Simulation summary

We ran r2SCAN meta-GGA on BCSc3 in R-3m, #166 and found that its Fermi velocity (RMS average) is 2.82 10⁵ m/s and its middle plasma frequency divided by the lowest is 5.1.
When GaTa2V3 in Cmcm, #63 is calculated with r2SCAN meta-GGA, the ΔHf is -0.20 eV atom⁻¹.